First-principles data

crystal  space group  functional  bulk modulus K [GPa]
CoPd3Sn4  Pm  r²SCAN  102